Relaxed structures from a DFT study of interstitial Na at the threading edge (a-type) dislocation in ZnO (P63mc)

They can include metastable forms and reference structures, such as a clean host or a free molecule. Learned potentials proposed many of the starting structures, and made any amorphous part.

The defect in the dipole's cell (NaO340Zn340, charge +3), relaxed in r2SCAN:
681
Lattice="27.3351 0 0 1.646 28.0585 -0.0001 0 0 10.4225" pbc="T T T"
Zn 19.632 0.171 0.005
Zn 23.024 0.227 0.001
Zn 9.082 9.144 0.008
Zn 6.174 9.236 0
Zn 19.753 11.249 0.003
Zn 22.867 11.254 0.004
Zn 16.688 11.41 -0.001
Zn 25.945 11.411 0.001
Zn 10.718 11.906 0
Zn 4.568 11.975 0.001
Zn 7.666 12.08 0.01
Zn 21.295 14.046 0.008
Zn 18.256 14.219 0.001
Zn 24.374 14.177 0.007
Zn 3.016 14.743 0.004
Zn 12.271 14.7 0.001
Zn 6.099 14.887 0.007
Zn 9.221 14.872 0.006
Zn 19.814 17.004 0.004
Zn 16.841 17.299 0.002
Zn 25.735 17.349 0.009
Zn 1.452 17.528 0.011
Zn 13.837 17.513 0.003
Zn 4.533 17.679 0.005
Zn 7.662 17.73 0.004
Zn 10.781 17.671 0.004
Zn 18.514 20.112 0.032
Zn 15.502 20.321 0.004
Zn 27.138 20.29 0.041
Zn 2.918 20.445 0.004
Zn 9.26 20.532 -0.001
Zn 12.412 20.457 0.002
Zn 17.547 22.971 0.01
Zn 14.256 23.155 -0.001
Zn 28.562 23.158 0.018
Zn 19.548 25.529 0.017
Zn 16.105 25.754 0
Zn 26.539 25.816 0.02
Zn 23.989 20.061 0.082
Zn 25.687 23.248 0.057
Na 23.193 22.993 1.065
O 9.099 9.187 1.95
O 6.174 9.268 1.939
O 22.805 16.855 1.935
O 21.326 19.726 1.917
O 25.228 23.035 1.88
O 19.662 0.093 1.995
O 23.011 0.141 1.991
O 16.261 0.228 1.987
O 12.824 0.445 1.981
O 26.495 0.365 1.978
O 2.606 0.547 1.977
O 9.405 0.646 1.983
O 6.022 0.681 1.982
O 17.984 2.874 1.979
O 21.329 2.851 1.974
O 24.706 2.915 1.976
O 14.591 3.014 1.978
O 0.823 3.1 1.974
O 11.156 3.237 1.984
O 4.279 3.317 1.984
O 7.714 3.466 1.999
O 19.673 5.605 1.97
O 22.995 5.614 1.969
O 16.351 5.677 1.973
O 26.347 5.706 1.971
O 12.985 5.84 1.978
O 2.427 5.904 1.976
O 9.541 6.128 1.995
O 5.9 6.234 2
O 21.322 8.409 1.966
O 18.141 8.456 1.966
O 24.506 8.469 1.966
O 15.009 8.607 1.968
O 27.644 8.635 1.966
O 11.956 8.82 1.965
O 3.341 8.894 1.96
O 19.757 11.259 1.965
O 22.866 11.266 1.966
O 16.693 11.422 1.967
O 25.939 11.427 1.967
O 13.681 11.646 1.967
O 1.6 11.707 1.967
O 10.729 11.927 1.96
O 4.559 11.992 1.957
O 7.665 12.094 1.962
O 21.297 14.058 1.96
O 18.264 14.224 1.963
O 24.363 14.193 1.964
O 15.274 14.483 1.969
O 27.325 14.542 1.972
O 12.285 14.715 1.966
O 2.999 14.759 1.966
O 6.091 14.893 1.967
O 9.225 14.879 1.967
O 19.804 16.989 1.956
O 16.855 17.319 1.971
O 25.708 17.391 1.985
O 1.426 17.548 1.973
O 13.849 17.525 1.968
O 4.517 17.684 1.968
O 7.657 17.729 1.967
O 10.786 17.674 1.967
O 18.522 20.156 1.988
O 23.941 20.225 2.022
O 15.509 20.329 1.968
O 27.083 20.318 1.994
O 2.886 20.449 1.968
O 6.067 20.524 1.965
O 9.256 20.525 1.965
O 12.414 20.456 1.966
O 21.027 22.665 2.002
O 17.598 22.956 1.993
O 14.27 23.141 1.977
O 28.431 23.125 1.982
O 4.392 23.246 1.972
O 7.683 23.288 1.969
O 10.972 23.252 1.971
O 22.99 25.327 1.994
O 19.553 25.492 2.011
O 16.11 25.728 1.986
O 26.519 25.719 1.992
O 2.601 25.867 1.976
O 12.712 25.919 1.978
O 5.991 25.989 1.974
O 9.35 26.006 1.974
Zn 19.653 1.996 2.597
Zn 23.026 2.046 2.595
Zn 16.254 2.117 2.598
Zn 26.477 2.247 2.596
Zn 12.823 2.327 2.598
Zn 2.599 2.428 2.596
Zn 9.388 2.533 2.6
Zn 6.027 2.566 2.6
Zn 21.334 4.728 2.595
Zn 17.998 4.752 2.596
Zn 24.688 4.795 2.594
Zn 14.635 4.885 2.598
Zn 0.758 4.967 2.597
Zn 11.217 5.101 2.605
Zn 4.214 5.18 2.607
Zn 7.714 5.354 2.615
Zn 16.533 7.531 2.603
Zn 19.719 7.467 2.602
Zn 22.929 7.476 2.601
Zn 26.123 7.558 2.601
Zn 1.914 7.709 2.603
Zn 13.412 7.664 2.604
Zn 10.384 7.845 2.606
Zn 4.906 7.914 2.606
Zn 18.175 10.304 2.608
Zn 21.313 10.259 2.607
Zn 24.452 10.318 2.608
Zn 15.11 10.457 2.607
Zn 27.533 10.483 2.607
Zn 3.188 10.739 2.601
Zn 12.1 10.668 2.603
Zn 9.149 11.017 2.617
Zn 6.138 11.086 2.614
Zn 19.729 13.097 2.609
Zn 22.871 13.107 2.609
Zn 16.68 13.268 2.607
Zn 25.961 13.27 2.609
Zn 13.691 13.501 2.603
Zn 1.581 13.564 2.604
Zn 4.588 13.83 2.613
Zn 10.7 13.771 2.611
Zn 7.654 13.931 2.618
Zn 21.265 15.88 2.61
Zn 24.431 16.023 2.611
Zn 18.217 16.059 2.609
Zn 15.268 16.339 2.607
Zn 27.311 16.406 2.611
Zn 3.019 16.607 2.612
Zn 12.264 16.567 2.608
Zn 6.102 16.744 2.612
Zn 9.205 16.729 2.612
Zn 22.831 18.638 2.579
Zn 19.791 18.806 2.612
Zn 16.932 19.174 2.614
Zn 25.573 19.272 2.634
Zn 1.368 19.401 2.612
Zn 13.914 19.383 2.605
Zn 4.503 19.543 2.603
Zn 10.814 19.532 2.603
Zn 7.663 19.59 2.603
Zn 19.178 21.93 2.61
Zn 15.875 22.166 2.594
Zn 26.797 22.162 2.608
Zn 2.781 22.31 2.599
Zn 12.59 22.315 2.594
Zn 6.052 22.39 2.596
Zn 9.319 22.391 2.595
Zn 17.758 24.826 2.612
Zn 24.873 24.8 2.64
Zn 14.359 25.013 2.597
Zn 28.274 24.995 2.599
Zn 4.33 25.118 2.595
Zn 11.008 25.124 2.594
Zn 7.676 25.159 2.594
Zn 22.989 27.286 2.604
Zn 19.567 27.397 2.609
Zn 16.131 27.612 2.601
Zn 26.458 27.596 2.61
Zn 2.576 27.747 2.597
Zn 12.713 27.8 2.596
Zn 5.992 27.868 2.595
Zn 9.351 27.883 2.597
Zn 21.19 24.579 2.655
Zn 7.61 8.326 2.762
Zn 22.197 21.214 2.803
O 22.823 18.66 4.525
O 19.652 2.015 4.585
O 16.256 2.134 4.586
O 23.03 2.065 4.582
O 12.825 2.347 4.587
O 26.47 2.262 4.581
O 2.594 2.449 4.585
O 9.391 2.541 4.593
O 6.022 2.573 4.592
O 21.335 4.746 4.575
O 17.999 4.771 4.577
O 24.688 4.818 4.574
O 14.637 4.905 4.58
O 0.756 4.99 4.578
O 11.213 5.124 4.591
O 4.221 5.205 4.593
O 7.718 5.331 4.613
O 16.532 7.54 4.569
O 19.719 7.479 4.569
O 22.928 7.489 4.568
O 26.123 7.571 4.566
O 1.916 7.717 4.564
O 13.407 7.671 4.568
O 4.897 7.919 4.56
O 10.376 7.851 4.565
O 7.593 8.065 4.608
O 18.169 10.307 4.571
O 21.312 10.265 4.571
O 24.457 10.321 4.571
O 15.1 10.453 4.572
O 27.543 10.479 4.571
O 3.2 10.738 4.567
O 12.085 10.663 4.571
O 6.154 11.047 4.56
O 9.125 10.969 4.567
O 19.724 13.097 4.569
O 22.875 13.106 4.571
O 16.671 13.263 4.572
O 25.973 13.263 4.572
O 13.676 13.488 4.573
O 1.599 13.551 4.573
O 10.682 13.745 4.571
O 4.604 13.808 4.569
O 7.652 13.903 4.571
O 21.266 15.879 4.561
O 24.435 16.017 4.567
O 18.225 16.063 4.57
O 15.265 16.325 4.576
O 27.325 16.387 4.582
O 12.256 16.547 4.574
O 3.029 16.592 4.576
O 6.107 16.726 4.573
O 9.201 16.709 4.573
O 19.847 18.833 4.562
O 16.96 19.161 4.581
O 25.599 19.239 4.606
O 1.368 19.392 4.581
O 13.926 19.366 4.577
O 4.503 19.531 4.573
O 10.817 19.517 4.573
O 7.664 19.577 4.572
O 19.225 21.927 4.615
O 15.889 22.157 4.589
O 26.798 22.16 4.593
O 2.767 22.307 4.58
O 12.595 22.308 4.579
O 6.044 22.388 4.575
O 9.318 22.387 4.575
O 21.241 24.567 4.65
O 17.781 24.828 4.607
O 24.793 24.78 4.618
O 14.37 25.018 4.588
O 28.244 25.004 4.593
O 4.315 25.126 4.582
O 11.01 25.13 4.58
O 7.671 25.166 4.579
O 22.989 27.311 4.6
O 19.575 27.4 4.603
O 16.138 27.625 4.591
O 26.441 27.588 4.597
O 2.565 27.761 4.585
O 12.717 27.812 4.586
O 5.985 27.88 4.583
O 9.35 27.894 4.584
O 22.425 21.41 4.702
Zn 19.649 0.139 5.205
Zn 23.01 0.19 5.201
Zn 16.253 0.256 5.208
Zn 26.498 0.393 5.206
Zn 12.82 0.466 5.203
Zn 2.609 0.569 5.2
Zn 6.021 0.687 5.201
Zn 9.404 0.653 5.201
Zn 17.978 2.899 5.199
Zn 21.329 2.878 5.2
Zn 24.708 2.945 5.194
Zn 14.588 3.031 5.198
Zn 0.825 3.12 5.195
Zn 11.153 3.248 5.197
Zn 4.283 3.332 5.196
Zn 7.712 3.442 5.201
Zn 19.672 5.613 5.196
Zn 22.996 5.622 5.194
Zn 16.347 5.679 5.192
Zn 26.353 5.711 5.187
Zn 12.975 5.835 5.184
Zn 2.443 5.901 5.176
Zn 9.516 6.124 5.17
Zn 5.946 6.256 5.157
Zn 18.142 8.447 5.205
Zn 21.321 8.403 5.205
Zn 24.503 8.458 5.203
Zn 15.013 8.591 5.204
Zn 27.639 8.619 5.203
Zn 11.966 8.806 5.206
Zn 3.324 8.885 5.204
Zn 9.081 9.145 5.219
Zn 6.173 9.236 5.211
Zn 19.753 11.248 5.214
Zn 22.867 11.253 5.215
Zn 16.688 11.409 5.211
Zn 25.945 11.411 5.213
Zn 13.677 11.632 5.208
Zn 1.602 11.694 5.207
Zn 10.718 11.907 5.212
Zn 4.566 11.977 5.212
Zn 7.665 12.081 5.221
Zn 21.296 14.044 5.22
Zn 18.255 14.217 5.214
Zn 24.373 14.177 5.22
Zn 15.26 14.469 5.209
Zn 27.341 14.524 5.208
Zn 3.013 14.748 5.214
Zn 12.271 14.701 5.212
Zn 6.097 14.889 5.218
Zn 9.22 14.873 5.218
Zn 22.808 16.864 5.204
Zn 19.809 16.996 5.218
Zn 16.845 17.307 5.214
Zn 25.729 17.357 5.218
Zn 1.442 17.539 5.222
Zn 13.839 17.516 5.214
Zn 4.528 17.684 5.216
Zn 7.66 17.732 5.215
Zn 10.781 17.671 5.215
Zn 18.533 20.141 5.215
Zn 15.51 20.324 5.22
Zn 27.108 20.307 5.233
Zn 2.9 20.45 5.218
Zn 6.073 20.531 5.21
Zn 9.258 20.531 5.21
Zn 12.415 20.457 5.213
Zn 17.597 22.963 5.217
Zn 28.449 23.145 5.209
Zn 14.27 23.152 5.209
Zn 4.395 23.26 5.206
Zn 7.684 23.3 5.203
Zn 10.973 23.263 5.205
Zn 22.971 25.428 5.247
Zn 19.544 25.525 5.241
Zn 16.107 25.75 5.216
Zn 26.513 25.744 5.239
Zn 2.6 25.891 5.212
Zn 12.71 25.934 5.204
Zn 5.991 26.005 5.202
Zn 9.35 26.019 5.202
Zn 21.368 19.746 5.281
Zn 23.978 20.1 5.279
Zn 21 22.699 5.294
Zn 25.322 23.099 5.394
O 6.174 9.267 7.15
O 22.802 16.883 7.149
O 19.647 0.124 7.197
O 16.26 0.23 7.2
O 23.018 0.166 7.193
O 12.825 0.444 7.193
O 26.486 0.352 7.191
O 2.602 0.543 7.189
O 9.405 0.645 7.194
O 6.021 0.68 7.193
O 17.977 2.886 7.187
O 21.33 2.859 7.187
O 24.711 2.924 7.184
O 14.59 3.015 7.189
O 0.821 3.095 7.186
O 11.156 3.237 7.195
O 4.277 3.315 7.195
O 7.713 3.465 7.21
O 19.672 5.61 7.181
O 22.996 5.617 7.18
O 16.348 5.681 7.183
O 26.349 5.71 7.181
O 12.984 5.842 7.189
O 2.426 5.903 7.187
O 9.541 6.128 7.206
O 5.9 6.233 7.211
O 21.322 8.412 7.177
O 18.141 8.459 7.177
O 24.506 8.471 7.176
O 15.008 8.61 7.179
O 27.645 8.637 7.176
O 11.956 8.82 7.176
O 3.341 8.892 7.171
O 9.099 9.187 7.161
O 19.758 11.264 7.176
O 22.865 11.269 7.177
O 16.695 11.426 7.178
O 25.938 11.429 7.178
O 13.681 11.647 7.178
O 1.601 11.704 7.177
O 10.729 11.927 7.171
O 4.56 11.99 7.168
O 7.665 12.094 7.173
O 21.298 14.066 7.171
O 18.268 14.234 7.177
O 24.359 14.198 7.177
O 15.274 14.482 7.179
O 27.328 14.535 7.181
O 12.285 14.715 7.177
O 3.001 14.757 7.176
O 6.092 14.893 7.177
O 9.225 14.879 7.178
O 19.813 17.016 7.171
O 16.855 17.317 7.182
O 25.719 17.376 7.195
O 1.431 17.544 7.184
O 13.85 17.524 7.18
O 4.52 17.684 7.178
O 7.659 17.73 7.178
O 10.787 17.674 7.178
O 21.352 19.818 7.203
O 18.522 20.145 7.173
O 23.985 20.18 7.225
O 15.51 20.327 7.182
O 27.098 20.3 7.187
O 2.891 20.447 7.181
O 6.069 20.524 7.175
O 9.257 20.525 7.176
O 12.415 20.455 7.177
O 25.093 22.93 7.244
O 17.598 22.954 7.198
O 14.27 23.14 7.186
O 28.417 23.121 7.177
O 4.388 23.245 7.178
O 7.681 23.288 7.178
O 10.972 23.252 7.18
O 22.973 25.42 7.25
O 19.566 25.494 7.234
O 16.116 25.725 7.202
O 26.473 25.673 7.217
O 2.586 25.858 7.195
O 12.713 25.918 7.189
O 5.987 25.987 7.186
O 9.35 26.006 7.186
O 21.008 22.686 7.288
Zn 19.646 2.015 7.806
Zn 16.253 2.119 7.808
Zn 23.033 2.06 7.804
Zn 26.473 2.237 7.803
Zn 12.823 2.326 7.808
Zn 2.597 2.425 7.806
Zn 9.387 2.532 7.811
Zn 6.027 2.565 7.811
Zn 21.335 4.735 7.805
Zn 17.995 4.76 7.807
Zn 24.691 4.801 7.805
Zn 14.635 4.886 7.809
Zn 0.757 4.964 7.806
Zn 11.216 5.101 7.816
Zn 4.213 5.178 7.818
Zn 7.713 5.353 7.825
Zn 16.532 7.535 7.814
Zn 19.719 7.471 7.813
Zn 22.929 7.479 7.812
Zn 26.123 7.561 7.813
Zn 1.913 7.708 7.814
Zn 13.412 7.665 7.815
Zn 10.384 7.845 7.817
Zn 4.906 7.913 7.817
Zn 18.176 10.307 7.819
Zn 21.313 10.261 7.818
Zn 24.451 10.32 7.819
Zn 15.111 10.46 7.818
Zn 27.532 10.484 7.817
Zn 3.189 10.737 7.812
Zn 12.1 10.668 7.813
Zn 9.149 11.017 7.828
Zn 6.138 11.085 7.825
Zn 19.731 13.102 7.82
Zn 22.87 13.11 7.821
Zn 16.684 13.273 7.818
Zn 25.958 13.273 7.819
Zn 13.692 13.502 7.814
Zn 1.584 13.561 7.815
Zn 4.589 13.829 7.823
Zn 10.701 13.771 7.822
Zn 7.654 13.93 7.829
Zn 21.269 15.891 7.816
Zn 24.423 16.031 7.819
Zn 18.228 16.073 7.82
Zn 15.27 16.338 7.817
Zn 27.32 16.396 7.821
Zn 3.024 16.605 7.821
Zn 12.265 16.567 7.819
Zn 6.104 16.743 7.823
Zn 9.206 16.729 7.823
Zn 22.822 18.669 7.805
Zn 19.818 18.839 7.824
Zn 16.941 19.174 7.82
Zn 25.603 19.249 7.847
Zn 1.376 19.397 7.824
Zn 13.916 19.382 7.815
Zn 4.506 19.542 7.814
Zn 10.814 19.533 7.814
Zn 7.665 19.59 7.814
Zn 19.191 21.912 7.777
Zn 26.789 22.147 7.769
Zn 15.879 22.167 7.799
Zn 2.769 22.313 7.793
Zn 12.59 22.315 7.802
Zn 6.048 22.391 7.802
Zn 9.318 22.391 7.804
Zn 21.244 24.58 7.849
Zn 24.775 24.746 7.832
Zn 17.771 24.82 7.819
Zn 14.362 25.012 7.807
Zn 28.25 24.984 7.806
Zn 4.323 25.115 7.803
Zn 11.008 25.123 7.805
Zn 7.674 25.158 7.804
Zn 19.571 27.398 7.816
Zn 22.986 27.351 7.796
Zn 16.133 27.611 7.81
Zn 26.443 27.566 7.797
Zn 2.571 27.742 7.803
Zn 12.713 27.799 7.806
Zn 5.99 27.867 7.804
Zn 9.351 27.883 7.808
Zn 22.453 21.402 7.857
Zn 7.61 8.326 7.973
O 22.836 18.657 9.748
O 19.646 2.036 9.796
O 16.255 2.136 9.797
O 23.033 2.091 9.794
O 12.824 2.349 9.797
O 26.475 2.279 9.789
O 2.597 2.453 9.795
O 9.392 2.542 9.804
O 6.023 2.575 9.803
O 17.996 4.779 9.788
O 21.334 4.756 9.785
O 24.689 4.828 9.785
O 14.636 4.906 9.791
O 0.758 4.996 9.788
O 11.213 5.125 9.802
O 4.223 5.207 9.804
O 7.718 5.332 9.824
O 16.531 7.543 9.78
O 19.718 7.483 9.78
O 22.929 7.493 9.779
O 26.124 7.575 9.778
O 1.917 7.719 9.774
O 13.407 7.671 9.779
O 4.898 7.919 9.771
O 10.376 7.851 9.776
O 7.594 8.064 9.819
O 18.169 10.308 9.781
O 21.312 10.267 9.782
O 24.457 10.322 9.782
O 15.1 10.454 9.783
O 27.543 10.48 9.782
O 3.201 10.738 9.778
O 12.084 10.663 9.782
O 6.155 11.046 9.771
O 9.126 10.968 9.778
O 19.724 13.098 9.78
O 22.875 13.107 9.782
O 16.672 13.264 9.782
O 25.973 13.262 9.783
O 1.6 13.549 9.785
O 13.675 13.487 9.784
O 10.683 13.743 9.782
O 4.607 13.805 9.78
O 7.654 13.901 9.782
O 21.265 15.878 9.767
O 24.437 16.017 9.776
O 18.229 16.066 9.781
O 15.262 16.32 9.786
O 27.331 16.383 9.794
O 12.255 16.545 9.785
O 3.038 16.585 9.785
O 6.112 16.722 9.783
O 9.202 16.707 9.784
O 19.845 18.84 9.775
O 16.948 19.151 9.79
O 25.622 19.239 9.824
O 1.391 19.379 9.795
O 13.919 19.362 9.787
O 4.517 19.524 9.784
O 10.817 19.515 9.784
O 7.67 19.574 9.783
O 19.127 21.898 9.795
O 26.979 22.123 9.75
O 15.863 22.155 9.796
O 2.83 22.299 9.777
O 12.589 22.307 9.789
O 6.065 22.385 9.782
O 9.323 22.386 9.785
O 17.782 24.828 9.819
O 24.795 24.817 9.841
O 14.368 25.02 9.799
O 28.247 25.004 9.809
O 4.321 25.129 9.792
O 11.011 25.131 9.791
O 7.674 25.168 9.789
O 19.578 27.405 9.816
O 22.988 27.389 9.804
O 16.137 27.628 9.802
O 26.447 27.632 9.791
O 2.567 27.769 9.793
O 12.717 27.814 9.797
O 5.987 27.884 9.793
O 9.351 27.896 9.795
O 22.425 21.466 9.869
O 21.262 24.553 9.88
Zn 16.251 0.258 10.418
Zn 26.509 0.416 10.415
Zn 12.819 0.467 10.414
Zn 2.613 0.575 10.412
Zn 6.023 0.69 10.412
Zn 9.404 0.654 10.412
Zn 17.971 2.91 10.413
Zn 21.327 2.89 10.41
Zn 14.586 3.033 10.409
Zn 24.715 2.958 10.407
Zn 0.831 3.128 10.406
Zn 11.152 3.249 10.409
Zn 4.285 3.335 10.407
Zn 7.713 3.443 10.412
Zn 19.67 5.618 10.408
Zn 22.997 5.627 10.405
Zn 16.344 5.683 10.405
Zn 26.356 5.716 10.398
Zn 12.974 5.836 10.395
Zn 2.446 5.904 10.387
Zn 9.515 6.124 10.381
Zn 5.947 6.256 10.368
Zn 18.141 8.449 10.416
Zn 21.321 8.405 10.416
Zn 24.504 8.46 10.415
Zn 15.012 8.593 10.415
Zn 27.641 8.621 10.414
Zn 11.965 8.805 10.417
Zn 3.325 8.886 10.415
Zn 13.676 11.631 10.42
Zn 1.603 11.693 10.419
Zn 15.259 14.465 10.421
Zn 27.343 14.52 10.421
Zn 22.806 16.858 10.414
Zn 21.38 19.804 10.398
Zn 6.081 20.53 10.421
Zn 20.817 22.665 10.373
Zn 4.433 23.267 10.421
Zn 7.696 23.303 10.416
Zn 10.973 23.266 10.417
Zn 22.962 25.547 10.41
Zn 2.611 25.903 10.418
Zn 12.71 25.937 10.415
Zn 5.996 26.01 10.413
Zn 9.352 26.022 10.413
